Simulation summary

## amorphous InGaZnO<sub>4</sub> (a-InGaZnO<sub>4</sub>), In atom (bonded to 6 O; 3.75 Å from the defect) at an O vacancy holding one H (charge -1; as H on metal; the missing O was bonded to 3 In and 1 Ga; nearest metals In at 1.6 Å, In at 1.8 Å, In at 2.2 Å, Zn at 3.5 Å and Ga at 3.6 Å)
HSE06 on r2SCAN geometries results
remark: such values missed their lab check, which had only other elements; a learned potential made the glass; metals trap two of the electrons, and in HSE06 such forms are almost never as stable as charge +1; the sign means little, as η is near 1
indium-115 quadrupolar coupling C_Q: 95 MHz